Computed values

Crystal & Symmetry & Functional & Result \\
\hline
monoclinic Fe$_{2}$GeI$_{8}$ & C2/m, #12 & r²SCAN+U+rVV10 & nearest neighbours (Fe–I) 2.51 Å; nearest neighbours (Ge–I) 2.98 Å \\
tetragonal SrMg$_{9}$Pt$_{2}$ & I4$_{1}$/amd, #141 & r²SCAN & nearest neighbours (Mg–Pt) 2.79 Å; nearest neighbours (Mg–Mg) 2.88 Å; nearest neighbours (Sr–Mg) 3.69 Å \\
cubic MgZrIrGa & F$\bar{4}$3m, #216 & r²SCAN & nearest neighbours (Mg–Ga) 2.80 Å; nearest neighbours (Mg–Ir) 2.80 Å; nearest neighbours (Zr–Ir) 2.80 Å \\
monoclinic Ca$_{2}$NpHfN$_{4}$ & P2/m, #10 & r²SCAN & nearest neighbours (Hf–N) 2.23 Å; nearest neighbours (Np–N) 2.34 Å; nearest neighbours (Ca–N) 2.49 Å \\
monoclinic PtAuTe$_{4}$ & C2/m, #12 & r²SCAN+rVV10 & nearest neighbours (Pt–Te) 2.70 Å; nearest neighbours (Au–Te) 2.74 Å \\
trigonal SmTbCF$_{2}$ & P3m1, #156 & r²SCAN & nearest neighbours (Tb–F) 2.39 Å; nearest neighbours (Sm–F) 2.45 Å; nearest neighbours (Tb–C) 2.56 Å \\
orthorhombic Rb$_{2}$NaMgBr$_{5}$ & Cmc2$_{1}$, #36 & r²SCAN+rVV10 & nearest neighbours (Mg–Br) 2.65 Å; nearest neighbours (Na–Br) 2.70 Å; nearest neighbours (Rb–Br) 3.28 Å \\
tetragonal Ti$_{5}$NbAl$_{2}$ & I4/mmm, #139 & r²SCAN & nearest neighbours (Ti–Nb) 2.79 Å; nearest neighbours (Ti–Ti) 2.79 Å; nearest neighbours (Ti–Al) 2.81 Å \\